Mg<sub>5</sub>Al<sub>2</sub>Te<sub>8</sub> (I-4m2) was studied in derived from HSE06 and from an estimate of the branch point (r2SCAN+rVV10), where its shifted branch point energy E<sub>BP</sub> above the conduction band edge equals -0.97 eV.
Within derived from HSE06 and from an estimate of the branch point (r2SCAN), tetragonal germanium oxide is found to have a shifted branch point energy E<sub>BP</sub> above the conduction band edge of -0.34 eV.